Calculated properties

We ran RPBE on C15 MgZn2 in Fd-3m, cubic and found that its DOS near E_F (about ±0.2 eV) is 0.234 states/eV per atom.